First-principles data

At the PBE+D3 level, a nanosheet of bismuth telluride Bi2Te3 (isotropic in-plane strain of -1%) shows a VBM depth below vacuum of 5.4 eV. At the r²SCAN level, tetragonal CGeSn2 (P-4m2, tetragonal) shows a minimum optical phonon frequency ω_min at the Γ point (imaginary modes negative) of 75.73 cm⁻¹.